Formula	Space group	Theory	Result
FeCo3S4 (iron cobalt sulfide)	I-42m, tetragonal	DFT (LDA)	density of states within about 0.4 eV of the Fermi level 0.765 states/eV per atom; largest spin moment on one atom 0.000 μB
WTlOI3Br	Cm, monoclinic	optB86b-vdW	density of states within about 0.4 eV of the Fermi level 0.549 states/eV per atom
Ni9InSb2 (nickel indium antimonide)	P-3m1, trigonal	rVV10	density of states within about 0.4 eV of the Fermi level 0.757 states/eV per atom
Mo8CuAg	P-1	vdW-DF2	density of states within about 0.4 eV of the Fermi level 0.917 states/eV per atom